{"compound": "BaV4O9", "space_group": "P2/c", "method": "Boltzmann equation in r²SCAN+U", "share of the lattice thermal conductivity that is tunnelling between modes at 300 K by the Boltzmann equation in r2SCAN+U [%]": 11.67, "mean width of the phonons, as a share of their frequency, in r2SCAN+U at 300 K [%]": 1.8}